{"compound": "amorphous InGaZnO4 of low density (5.24 g/cm³)", "system": "O atom (bonded to 2 In and 2 Zn; 2.44 Å from the defect) at interstitial H (charge -1; as H on metal; nearest metals Zn at 1.8 Å, In at 1.9 Å, Zn at 2.7 Å, Ga at 2.7 Å and In at 2.8 Å)", "method": "r2SCAN", "remark": "such values missed their lab check; a learned potential made the glass; usually not the lowest form at this charge; includes a lasting rearrangement of the glass", "quadrupole coupling C_Q of ¹⁷O [MHz]": -1.14, "field-gradient asymmetry η": 0.73}